{"formula": "Sc₂WBiO₈ (010)", "sg": "Cmmm", "case": "film thickness 10.3 Å", "xc": "r2SCAN+rVV10", "DOS within ~0.2 eV of E_F [states/eV per atom]": 0.115}
{"formula": "Mg₆PtAg₂ (101̄0)", "sg": "P3̄m1", "case": "film thickness 12.2 Å", "xc": "r2SCAN+SOC", "remark": "doubtful", "DOS within ~0.2 eV of E_F [states/eV per atom]": 0.301}
{"formula": "Ta₂Nb₅ (110)", "sg": "I4/mmm", "case": "film thickness 11.6 Å", "xc": "PBEsol", "DOS within ~0.2 eV of E_F [states/eV per atom]": 1.394}
{"formula": "MnFe₃Ni (112̄0)", "sg": "R3m", "case": "film thickness 8.5 Å", "xc": "PBEsol", "remark": "doubtful", "DOS within ~0.2 eV of E_F [states/eV per atom]": 1.342, "spin polarisation of the electronic states near the Fermi level [%]": -6.57, "maximum local spin moment [μ_B]": 3.365}
{"formula": "Y2SnC", "sg": "R-3m", "case": "(11-20) surface, 3.6 Å film", "xc": "r²SCAN", "DOS within ~0.2 eV of E_F [states/eV per atom]": 0.437}
{"formula": "FePt₂", "case": "film with its surfaces parallel to the (101̄0) planes, thickness ≈ 13 Å, Ru substituted for the outermost Fe", "xc": "LDA", "DOS within ~0.2 eV of E_F [states/eV per atom]": 1.077, "spin polarisation of the electronic states near the Fermi level [%]": -2.41, "maximum local spin moment [μ_B]": 2.971}
{"formula": "Mg₅PdCu₄", "sg": "P4/mmm", "xc": "SOGGA", "DOS within ~0.2 eV of E_F [states/eV per atom]": 0.345}
{"formula": "Sc₃AgAl₃Ge₂ (101̄0)", "sg": "P6̄2m", "case": "film thickness 11.7 Å", "xc": "vdW-DF3-opt2", "DOS within ~0.2 eV of E_F [states/eV per atom]": 0.542}
{"formula": "SrMnSi (100)", "sg": "P4/nmm", "case": "film thickness 3.9 Å", "xc": "PBEsol", "DOS within ~0.2 eV of E_F [states/eV per atom]": 0.855, "spin polarisation of the electronic states near the Fermi level [%]": -15.57, "maximum local spin moment [μ_B]": 2.614}
{"formula": "Mg₃La₃Ir₂Au (101̄0)", "sg": "P6̄2m", "case": "film thickness 6.5 Å", "xc": "vdW-DF-cx", "DOS within ~0.2 eV of E_F [states/eV per atom]": 0.667}
{"formula": "gamma-zirconium monohydride (101)", "sg": "P4₂/mmc", "case": "film thickness 10.8 Å", "xc": "r2SCAN+rVV10", "DOS within ~0.2 eV of E_F [states/eV per atom]": 0.664}
{"formula": "Sc₃O", "sg": "R3̄c", "xc": "PBEsol", "DOS within ~0.2 eV of E_F [states/eV per atom]": 1.091, "Hill-averaged shear modulus G_H [GPa]": 51.49, "polycrystalline Young's modulus (Hill) [GPa]": 130.5, "c11 [GPa]": 156.7, "c12 [GPa]": 70.99, "c13 [GPa]": 50.91}
{"formula": "YB₂C (010)", "sg": "Pbam", "case": "film thickness 3.4 Å", "xc": "optB86b-vdW", "DOS within ~0.2 eV of E_F [states/eV per atom]": 0.492}
{"formula": "Au5AgZn4", "sg": "P4/mmm", "case": "(110) surface, 4.3 Å film", "xc": "LDA", "DOS within ~0.2 eV of E_F [states/eV per atom]": 0.325}
{"formula": "Hf₃S₂SeTe₃", "sg": "Cm", "case": "two-dimensional (2D) nanosheet, 2 ML", "xc": "rev-vdW-DF2", "DOS within ~0.2 eV of E_F [states/eV per atom]": 0.155}
{"formula": "Mo₂Si₃C₅ (010)", "sg": "Imm2", "case": "film thickness 7.6 Å", "xc": "PBEsol", "DOS within ~0.2 eV of E_F [states/eV per atom]": 0.353}